Simulation summary

According to r2SCANh, CsRbGa2O4 (space group I-4) has a calculated band-gap energy of 4.69 eV.
At the PBEsol level, LaCuPb (space group P63mc) shows a calculated band-gap energy of 0.00 eV.
In experiments on unstrained InS (β, orthorhombic), the smallest direct gap is 2.58 eV. According to HSE06+D3(BJ), InS (space group R3m) (-3.6% biaxial strain in the (0001) plane) has a calculated minimum vertical band gap of 2.392 eV.
According to r2SCAN+SOC, Ag<sub>3</sub>BiTe<sub>4</sub> (space group #121) has a calculated band-gap energy of 0.00 eV.
At the r2SCAN level, SnSi<sub>3</sub> (space group #44) (-0.8% uniaxial strain parallel to [001]) shows a calculated band-gap energy of 0.34 eV.
According to PBEsol, Ta<sub>4</sub>WC<sub>2</sub>N<sub>3</sub> (space group #156) has a calculated band-gap energy of 0.00 eV.
At the MACE-MPA-0 (machine-learned potential) level, Ag<sub>2</sub>HgSiTe<sub>4</sub> (space group #31) shows a wavenumber of the lowest-lying optical phonon at the Brillouin zone centre (negative if imaginary) of 24.65 cm^-1.
At the PBEsol level, BaIn5 (space group P6/mmm) shows a wavenumber of the lowest-lying optical phonon at the Brillouin zone centre (negative if imaginary) of 37.92 cm^-1, a ρ<sub>ab</sub> (phonon-limited, 300 K) of 28.10 μΩ cm, a ρ<sub>ph</sub>(300 K) along c of 103.3 μΩ cm, an electron-phonon interaction constant lambda of 0.957 and an electronic mean free path ℓ at 300 K of 4.331 nm.
At the PET-MAD-S 1.6 (machine-learned potential) level, PtCd (space group #129) shows a cell volume per atom of 17.7 Å^3/atom.
According to PET-OMAD-S (machine-learned potential), Ga<sub>7</sub>P<sub>2</sub>As<sub>5</sub> (space group #160) has a c<sub>44</sub> of 33.23 GPa, a ν<sub>H</sub> of 0.260, a H<sub>V</sub> (empirical estimate) of 5.810 GPa, a longitudinal wave speed c<sub>L</sub> in a polycrystal of 4.871 km/s, a transverse sound velocity v<sub>t</sub> of the polycrystalline aggregate of 2.774 km/s and a Debye temperature Θ<sub>D</sub> from the average sound velocity of 327.9 K.
At the HSE06 level, Si6GeCSn4 (space group C2) shows a maximum zone-centre vibrational frequency of the computational cell of 593.1 cm^-1 and an energy relative to the composition-weighted average of Si<sub>3</sub>GeSn<sub>2</sub> and Si<sub>3</sub>CSn<sub>2</sub> in their Imm2 forms of -30.65 meV per atom.
According to LDA, Lu3GeS2 (space group P-3m1) has a density of states within about 0.2 eV of the Fermi energy of 0.294 states/eV per atom.